Calculated properties

When Ga5AlIn2Te4S4 (Cm, no. 8) is calculated with PET-OMAD-S+D3(BJ) (machine-learned potential), the ΔH_f is -0.41 eV per atom.
When the (100) surface of VPt7 (I4/mmm) (5.8 Å film) is calculated with r²SCAN, the surface energy γ is 2.22 J/m^2.
When a tantalum-for-scandium substitution (next to 3 C) in Sc8C3O (R-3m, no. 166) (substitution level 1/16) is calculated with TM, the density of states within about 0.4 eV of the Fermi energy is 0.636 states/eV per atom.
When the (11-20) surface of ScPdSi (P-6m2) (10.6 Å film) is calculated with HSE06 (remark: doubtful: the cells may differ in a second way, such as a distortion that only some of them made, so their differences needn't come from the stated change), the density of states within about 0.2 eV of the Fermi energy is 0.301 states/eV per atom.